DFT results

Σ5 (310)[001] symmetric tilt GB in CsCl-type NiAl with W on Ni sites, solute concentration per unit boundary area: 1.29 nm⁻² / RPBE (remark: not checked against measurements) / segregation energy from the same sort of site in bulk NiAl (negative if bound) at the most stable site -1.17 eV